Task: estimate the Boltzmann transport at a constant relaxation time (r2SCAN's bands fitted to HSE06's, with spin-orbit coupling) result for ZnGaAlGeN4 [Pc, monoclinic].
Answer: (S²σ)_max for electron doping along the highest-PF axis (CRTA, τ = 10 fs, T = 600 K) 5.9 μW/(cm K²), (S²σ)_max for hole doping (CRTA, τ = 10 fs, T = 600 K) 39.0 μW/(cm K²), best-axis power factor S²σ at optimal hole doping at 600 K for a relaxation time of 10 fs 47.9 μW/(cm K²), CRTA Seebeck coefficient α at a p-type doping level of 10²¹ cm⁻³ and 600 K 163 μV/K and p-type power factor anisotropy at 600 K (best-axis peak over worst-axis value at the same doping) 1.6